At the r²SCAN level, hexagonal Ga₆Ba₇C₃₆ (P-62m) shows a crystal density of 4.02 g/cc, an energy above the convex hull of competing phases of -2 meV/atom, an energy of cohesion of 6.42 eV per atom and an electronic DOS g(E_F) of 0.26 per eV per atom.

At the r²SCAN level, orthorhombic SnZr₂K₂O₇ (Pnma) shows a ΔH_f of -2.8 eV per atom.